First-principles data

- RhAl3 [Pm-3m], (111) surface, 17.7 Å film: WC work function 4.32 eV
- AlCu(11-20) surface [R-3m, No. 166], film 4.2 angstroms in thickness: GGA-PBE work function 4.52 eV
- B2 RuTi(110) surface [Pm-3m, No. 221], film 13.1 angstroms in thickness: GGA-PBEsol work function 4.55 eV
- HfMoN2(11-20) surface [P-6m2, No. 187], film 4.4 angstroms in thickness: revPBE work function 3.39 eV
- GaS3Sc [P3m1, No. 156], nanosheet, 2-layer stack: TPSS (remark: doubtful) work function 3.61 eV
- Mg2Cu3Si [P63/mmc], (10-10) surface, 8.6 Å film: GGA-PBEsol work function 3.98 eV
- Al2As3Ga3Sb2(100) surface [I-4m2, No. 119], film 6.3 angstroms in thickness: DFT-LDA work function 4.94 eV
- FeB4 [Pnnm], (010) surface, 7.9 Å film: GGA-PBEsol (remark: doubtful) work function 5.84 eV